DFT results

Crystal & Symmetry & System & Functional & Remark & Isotropic ²⁹Si hyperfine coupling a [MHz] & Axial ²⁹Si hyperfine coupling b (A∥ = a + 2b) [MHz] \\
\hline
elemental silicon & - & Cr–Ga complex (Cr$_{\mathrm{i}}$–Ga$_{\mathrm{Si}}$), charge 0, spin 5/2, about C3v symmetry, nucleus: Si with 4 Si at 2.32 to 2.42 Å and 1 Cr at 2.50 Å, 2.5 Å from the atom with the most spin, mean of 3 alike & r²SCAN on HSE06 geometries & the isotropic part lacks core polarization & 7.97 & 0.85 \\
4H-SiC & P63mc & Mg on Si's site next to Si on C's site, 4H polytype, charge +1, spin 1/2, on the hexagonal site of Si and the quasi-cubic site of C, about Cs symmetry, nucleus: Si with 3 C at 1.87 to 1.90 Å and 1 Si at 2.30 Å, 2.3 Å from the atom with the most spin & DFT-HSE06 & this charge is never the stable one; the isotropic part lacks core polarization & 10.0 & 0.46 \\
β-trisilicon tetranitride & P6$_3$/m & Mg–Ge complex (Mg$_{\mathrm{Si}}$–Ge$_{\mathrm{Si}}$), charge -1, spin 1/2, about Cs symmetry, nucleus: Si with 4 N at 1.72 to 1.74 Å, 3.41 Å from the atom with the most spin, mean of 2 alike & PBEsol on HSE06 geometries & the isotropic part lacks core polarization & 3.83 & -0.37 \\